First-principles data

Cu12As4PS15 in Cm by r²SCAN → length of lattice vector a 12.28 angstrom, unit-cell parameter b 14.72 angstrom, c 8.868 angstrom
Zr6FeAs2 in P31m, Si substituting for As, 1 in 6 by r²SCAN → length of lattice vector a 7.511 angstrom, c 3.561 angstrom, average bond length at the dopant site (9 nearest neighbors) 2.867 angstrom, relative change in volume per atom -0.112 %
A15 V3Pd, Pd-site As (As_Pd), 25% As by r²SCAN → length of lattice vector a 4.762 angstrom, average bond length at the dopant site (12 nearest neighbors) 2.591 angstrom, relative change in volume per atom -1.197 %
Mg4Rh5Ge in P4/mmm by r²SCAN → length of lattice vector a 3.060 angstrom, c 15.49 angstrom, density ρ 7.837 g cm⁻³, mean NN distance 2.627 angstrom, closest atom–atom distance 2.575 angstrom
BaRhIn2 in Cmcm by r²SCAN → length of lattice vector a 4.533 angstrom, unit-cell parameter b 11.49 angstrom, c 8.029 angstrom, density ρ 7.460 g cm⁻³, mean NN distance 2.859 angstrom, closest atom–atom distance 2.801 angstrom
AlB2-type TaB2 in P6/mmm, Nb substituting for Ta, 1 in 8 by r²SCAN → length of lattice vector a 3.092 angstrom, c 3.317 angstrom, average bond length at the dopant site (12 nearest neighbors) 2.440 angstrom, relative change in volume per atom 0.119 %
CsRh2As2 in I4/mmm by r²SCAN → length of lattice vector a 4.018 angstrom, c 14.89 angstrom, density ρ 6.748 g cm⁻³, mean NN distance 2.680 angstrom, closest atom–atom distance 2.426 angstrom
9R-barium ruthenate by r²SCAN → length of lattice vector a 5.754 angstrom, c 21.58 angstrom, density ρ 6.919 g cm⁻³, mean NN distance 2.169 angstrom, mean Ba–neighbor distance (12 nearest neighbors) 2.920 angstrom [observed: a = 5.747, c = 21.602 Å (9R)]
Sr3HfGe2O9 in P-3m1, Ge-site Si (Si_Ge), 1 in 6 by r²SCAN → length of lattice vector a 5.489 angstrom, c 6.753 angstrom, average bond length at the dopant site (6 nearest neighbors) 1.831 angstrom, relative change in volume per atom -1.270 %
TeSe in P212121 by GGA-PBEsol (remark: doubtful: this method may have relaxed the cell to another structure than the given one) → length of lattice vector a 6.303 angstrom, unit-cell parameter b 6.568 angstrom, c 11.01 angstrom, density ρ 6.019 g cm⁻³, mean NN distance 2.651 angstrom
TaSn2Pt2Se10 in P-3m1 by r2SCAN+D3(BJ) → length of lattice vector a 3.718 angstrom, c 29.40 angstrom
PtSSe, isolated sheet by r²SCAN → length of lattice vector a 3.616 angstrom, unit-cell parameter b 12.53 angstrom, vertical distance between the top and bottom atoms 2.873 angstrom
manganese(II) fluoride in Pbcn by r²SCAN → length of lattice vector a 4.940 angstrom, unit-cell parameter b 5.800 angstrom, c 5.341 angstrom
bismuth selenobromide, Se-site S (S_Se) in a sheet, 1 in 12 by r²SCAN → length of lattice vector a 4.147 angstrom, vertical distance between the top and bottom atoms 3.478 angstrom, average bond length at the dopant site (3 nearest neighbors) 2.732 angstrom, per-atom area change ΔA/A0 -0.333 %
Pb3SnS4 in P21/m, Pb-site Sb (Sb_Pb) (site 2 of 3), 1 in 12 by r²SCAN → length of lattice vector a 7.290 angstrom, unit-cell parameter b 4.225 angstrom, c 13.90 angstrom, average bond length at the dopant site (6 nearest neighbors) 2.877 angstrom, relative change in volume per atom -0.564 %
Sc2BiS in Pmmn by r²SCAN → length of lattice vector a 3.926 angstrom, unit-cell parameter b 6.561 angstrom, c 7.006 angstrom, density ρ 6.090 g cm⁻³, mean NN distance 2.728 angstrom, mean Bi–neighbor distance (6 nearest neighbors) 2.974 angstrom